First-principles data

TaW3C2N2 [Pmm2] (+1% biaxial strain in the (001) plane) was studied in MACE-MPA-0 (machine-learned potential), where its energy difference ΔE with respect to the unstrained lattice equals 4.202 meV atom⁻¹ and its half-trace of the in-plane stress tensor (compression negative) equals 6.429 GPa.

rhombohedral ZnHgSeTe [R3m] (biaxial ε_∥ = -1.5%, (10-10) plane) was studied in Stillinger-Weber (force field), where its energy difference ΔE with respect to the unstrained lattice equals 3.236 meV atom⁻¹ and its half-trace of the in-plane stress tensor (compression negative) equals -1.274 GPa.